Simulation summary

gaseous GeH⁻, triplet, anion of: germylidyne radical | B2GP-PLYP-D3(BJ)//ωB97X-D3(BJ) (remark: the singlet is spin-contaminated, so the true gap is probably about twice this) | electronic energy difference (singlet minus triplet) 0.23 eV
O at the Σ5 (210)[001] symmetric tilt grain boundary in fcc Ir, interstitial, 3.03 solute atoms per nm² | r²SCAN (remark: the solute changed the boundary's structure) | minimum O-Ir distance 1.96 angstrom | Bader charge on the oxygen solute -0.89 e | normal expansion relative to the clean grain boundary 0.20 angstrom
oxygen vacancy (V_O) in amorphous indium gallium zinc oxide with In:Ga:Zn = 3:2:1, N = 174 atoms, sample 4 | HISS (remark: a learned potential made the glass; not checked against measurements; corrected for the glass's own relaxation; a lower path may be missing) | long-range migration barrier from the lowest-energy site, charge state +2 1.77 eV
a-SiO$_{2}$ (4.1 OH/nm²), band of the O-H stretch of hydrogen-bonded OH bonded to Si (2 modes per cell) at the reacting site after the step O-H* + Si(nPr)(OMe)3 → O-Si(nPr)(OMe)2* + MeOH, A$_{cell}$ = 1.5 nm² | PBEsol (remark: one small patch, and a learned potential made the glass; the product may have lower forms) | average interatomic distance in the bonds that stretch 0.998 angstrom
copper (110) surface, bare before adsorption, with 1.4 × 10¹⁴ I atoms/cm² adsorbed, A = 0.72 nm² per surface cell | r2SCAN+rVV10 (remark: this method missed its lab check on level shifts) | E$_{vac}$ − E$_{F}$ 4.46 eV | shift in work function (ΔΦ) caused by the surface modification -0.08 eV
AlB2-type ScB$_{2}$ in P6/mmm, #191 | RPBE + Boltzmann transport with electron-phonon scattering (remark: the same calculation in r2SCAN missed its lab check on Hall coefficients for a constant mean free path) | low-field Hall coefficient R$_{0}$ for H ∥ a at T = 295 K 0.772 ×10⁻¹⁰ m³/C | ordinary part of the weak-field Hall coefficient at 295 K for H//c (R$_{H}$ < 0 if electron-like) -0.291 ×10⁻¹⁰ m³/C | direction-averaged ordinary low-field Hall coefficient R$_{H}$ at 295 K (negative for electrons) 0.418 ×10⁻¹⁰ m³/C | Hall mobility μ$_{H}$ limited by electron-phonon scattering (T = 295 K, from orientationally averaged quantities) 5.0 cm2/V·s
amorphous In-Ga-Zn oxide (In:Ga:Zn = 1:1:2), Zn atom (bonded to 4 O; 3.52 Å from the defect) at interstitial H (charge -1; as a hydroxyl; nearest metals Zn at 2.5 Å, Zn at 2.6 Å, Ga at 2.9 Å, In at 3.4 Å and Ga at 3.5 Å) | r²SCAN (remark: not checked against measurements; a learned potential made the glass; metals trap two of the electrons, and in HSE06 such forms are almost never as stable as charge +1; without the cell's charged background, about 0.2 eV higher per unit of positive charge; with the core hole its sign may differ) | initial-state ΔBE(Zn 1s) vs. the Zn mean in the defect-free film 0.08 eV | defect-induced initial-state shift in the Zn 1s binding energy of the same atom -0.01 eV
polar orthorhombic (space group No. 29) ZrO$_{2}$ co-substituted with Ga (6.25% of cation sites) and Sc (6.25% of cation sites) plus compensating O-site vacancies (3.12% of O sites), σ = 0, Zr$_{28}$Ga$_{2}$Sc$_{2}$O$_{62}$ SQS (one configuration), monodomain, direction 1 = longest axis, direction 3 = +P defined from the fluorite structure | HSE06 (remark: not checked against measurements; the polar phase is strongly distorted) | C$_{11}$ 281 GPa | C$_{22}$ 381 GPa | C$_{33}$ 379 GPa | C$_{23}$ 133 GPa | C$_{13}$ 91 GPa | C$_{12}$ 120 GPa
rutile (100) TiO$_{2}$/HfO$_{2}$ SL, space group P2, 3 then 3 cation planes repeated, stress-free, crystal axes of the rutile prototype | r2SCAN+rVV10 (remark: not checked against measurements) | a 4.703 angstrom | unit cell parameter b 4.688 angstrom | lattice constant c 3.123 angstrom | formula-unit volume 34.43 Å³ | maximum deviation of the cell angles from 90° 0.4 degrees
SiH$_{4}$ on a Si(100)-(2×1) slab whose dimers each hold one OH and one H, with all OH on the same side of the row, not dissociated, surface concentration 0.85E14 cm-2 | RPA@PBEsol//r2SCAN+rVV10 (remark: not checked against measurements) | binding energy to the surface (negative if bound) -0.18 eV
LiPdIn$_{2}$ in Fm$\bar{3}$m, #225, J ∥ [1$\bar{1}$0] on (110), single crystal, Fuchs-Sondheimer-type diffuse surfaces with p = 0 | r2SCAN + a Boltzmann size-effect model (remark: not checked against measurements; its bulk resistivity comes from a calculation that missed its lab check) | 295 K resistivity of a square nanowire, 5 nm × 5 nm cross-section 36.1 μΩ·cm | 295 K resistivity of a square nanowire, 10 nm × 10 nm cross-section 22.6 μΩ·cm | 295 K resistivity of a square nanowire, 20 nm × 20 nm cross-section 15.7 μΩ·cm
amorphous In-Ga oxide (In:Ga = 1:1), In atom (bonded to 5 O; 3.89 Å from the defect) at an O vacancy holding one H (charge +1; as H on metal; the missing O was bonded to 3 In; nearest metals In at 2.0 Å, In at 2.2 Å, In at 2.5 Å, Ga at 3.4 Å and In at 3.4 Å) | HSE06 on r2SCAN geometries (remark: such values missed their lab check, which had only other elements; a learned potential made the glass) | QCC C_Q for In-115 236 MHz